Computed values

Within GGA-PBEsol, D019 Ti3Sn (space group P63/mmc) (-2% biaxial strain in the (0001) plane) (remark: doubtful: the average over energy may be far from the value at the Fermi level itself, and can even change the other way) is found to have a D(E) averaged from about 0.2 eV below to about 0.2 eV above EF of 1.069 states/eV per atom.
Within MACE-MPA-0 (machine-learned potential), MgBi2O6 (magnesium bismuth oxide) (space group P42/mnm, #136) (+2% biaxial strain in the (001) plane, other dimensions held) is found to have an E(ε) − E(0) of 7.316 meV/atom and an average in-plane stress (tensile positive) of 4.130 GPa.
Within PET-OMAD-S (machine-learned potential), Ag2CaCl4 (space group C2/m) is found to have a ΔHf of -1.3 eV atom⁻¹.
Within optPBE-vdW, Sr2MnN2O8 (space group C2/m) is found to have a magnetic moment of 0.4 Bohr magnetons per atom.